First-principles data

formula; space group; case; method; remark; surface energy [J m-2]
rhombohedral Pb4CdSTe4; R-3m; (11-20) slab, 6.6 Å slab; r²SCAN+rVV10; doubtful: it includes the strain energy of another functional's geometry; 0.53
monoclinic Sc3Zn7Ga2; C2/m; (100) slab, 4.2 Å slab; HSEsol; doubtful: it includes the strain energy of another functional's geometry; 1.21
monoclinic Co2Ge3; C2/c; (010) slab, 9.9 Å slab; DFT-LDA; doubtful: it includes the strain energy of another functional's geometry; 1.29
orthorhombic Co2Pt2Cu; Imm2; (010) slab, 5.4 Å slab; SevenNet-0 (machine-learned potential); -; 1.92
rhombohedral SrNiAl2; R3m; (11-20) slab, 4.2 Å slab; vdW-DF3-opt1; doubtful: it includes the strain energy of another functional's geometry; 1.14
Mg5Sc3; I4/mmm; (100) surface, 7.5 Å film; DFT (PBEsol); -; 1.08
ZrTi2SiO8; Cmmm; (010) surface, 9.7 Å film; HSE06 hybrid DFT; -; 0.77
tetragonal ordered Ga0.4Al0.6Sb; I-4m2; (100) slab, 6.5 Å slab; r2SCAN meta-GGA; -; 0.65
tetragonal NiCuAl; I4mm; (110) slab, 8.2 Å slab; r2SCAN meta-GGA; -; 1.63
ZrNiB4; Cmmm; (110) surface, 11.2 Å film; WC; doubtful: it includes the strain energy of another functional's geometry; 3.34
monoclinic LaZnAl; C2/m; (110) slab, 15.8 Å slab; r2SCAN meta-GGA; -; 1.34
monoclinic Ni7In3; C2/m; (010) slab, 3.8 Å slab; SevenNet-0 (machine-learned potential); -; 1.27
hexagonal ZrNiSi; P6_3mc; (11-20) slab, 6.0 Å slab; DFT-LDA; doubtful: it includes the strain energy of another functional's geometry; 2.52
tetragonal TiPtAuCu; I-4m2; (100) slab, 5.8 Å slab; EAM (force field); -; 1.58
orthorhombic Ti6VRh5; Cmmm; (010) slab, 19.3 Å slab; r2SCAN meta-GGA; -; 1.95
rhombohedral SrTiSb2; R-3m; (11-20) slab, 4.1 Å slab; WC; doubtful: it includes the strain energy of another functional's geometry; 0.65
tetragonal Pd2ZnIn2; P4/mbm; (100) slab, 3.4 Å slab; HSE06 hybrid DFT; doubtful: it includes the strain energy of another functional's geometry; 1.20
tetragonal Ti5PtZn2; I4/mmm; (100) slab, 3.8 Å slab; r2SCAN meta-GGA; doubtful: it includes the strain energy of another functional's geometry; 1.84
BaPt2In; R-3m; (11-20) surface, 9.3 Å film; AM05; doubtful: it includes the strain energy of another functional's geometry; 0.97
monoclinic Ag2HgSiS3Te; Cm; (010) slab, 4.0 Å slab; r2SCAN meta-GGA; -; 0.33
rhombohedral TaVMoC2; R3m; (11-20) slab, 7.6 Å slab; r²SCAN+SOC; -; 3.20
trigonal HfZr2Ru3; P-3m1; (10-10) slab, 11.8 Å slab; r2SCAN meta-GGA; -; 2.53
monoclinic Pt7Ag4; C2/m; (100) slab, 8.9 Å slab; r²SCAN+SOC; doubtful: it includes the strain energy of another functional's geometry; 1.45
ScSnO2; R-3m; (11-20) surface, 9.6 Å film; MACE-MPA-0 (machine-learned potential); -; 0.96